Computed values

formula & space group & functional & result \\
\hline
tetragonal Ta2Pd9Ga & P4/mmm, no. 123 & r2SCAN & elastic constant (C11) 285 GPa; elastic constant (C12) 170 GPa; elastic constant (C13) 163 GPa; elastic constant (C33) 274 GPa; elastic constant (C44) 93.8 GPa; elastic constant (C66) 105 GPa \\
trigonal Li2BaMg(PO4)2 & P-3, no. 147 & r2SCAN & elastic constant (C11) 188 GPa; elastic constant (C12) 58.8 GPa; elastic constant (C13) 54.6 GPa; elastic constant (C33) 144 GPa; elastic constant (C44) 61.3 GPa; elastic constant (C14) -2.6 GPa \\
hexagonal PrPtSn & P-62m, no. 189 & r2SCAN & elastic constant (C11) 170 GPa; elastic constant (C12) 63.0 GPa; elastic constant (C13) 83.5 GPa; elastic constant (C33) 164 GPa; elastic constant (C44) 57.4 GPa \\
triclinic InPSe3S & P1, no. 1 & r2SCAN+rVV10 & elastic constant (C24) -0.9 GPa; elastic constant (C25) 0.2 GPa; elastic constant (C26) 2.2 GPa; elastic constant (C34) 1.9 GPa; elastic constant (C35) -1.8 GPa; elastic constant (C36) -0.7 GPa \\
monoclinic CaAgGa & C2/m, no. 12 & r2SCAN & elastic constant (C46) 6.3 GPa \\
monoclinic V5Fe2 & C2/m, no. 12 & r2SCAN & elastic constant (C46) -5.0 GPa \\
monoclinic Ba2Pt6GeSi & C2/m, no. 12 & r2SCAN & elastic constant (C11) 169 GPa; elastic constant (C12) 87.8 GPa; elastic constant (C13) 89.6 GPa; elastic constant (C22) 172 GPa; elastic constant (C23) 89.4 GPa; elastic constant (C33) 170 GPa \\
AgS2 & Cc & r2SCAN & elastic constant (C46) -5.8 GPa \\
orthorhombic Ac2NCl3 & Ibam, no. 72 & r2SCAN+rVV10 & elastic constant (C11) 51.0 GPa; elastic constant (C12) 26.7 GPa; elastic constant (C13) 19.5 GPa; elastic constant (C22) 78.1 GPa; elastic constant (C23) 31.2 GPa; elastic constant (C33) 100 GPa \\
monoclinic KLiMn2Si4O12 & C2/m, no. 12 & r2SCAN+U & elastic constant (C11) 247 GPa; elastic constant (C12) 98.4 GPa; elastic constant (C13) 18.6 GPa; elastic constant (C22) 276 GPa; elastic constant (C23) 19.4 GPa; elastic constant (C33) 69.1 GPa \\
La7IrPt4 & Cm & r2SCAN & elastic constant (C44) 6.1 GPa; elastic constant (C55) 16.4 GPa; elastic constant (C66) 26.6 GPa; elastic constant (C15) 1.7 GPa; elastic constant (C25) 3.1 GPa; elastic constant (C35) 5.3 GPa \\
orthorhombic SrY2Se4 & Pnma, no. 62 & r2SCAN+rVV10 & elastic constant (C44) 36.3 GPa; elastic constant (C55) 22.0 GPa; elastic constant (C66) 27.0 GPa \\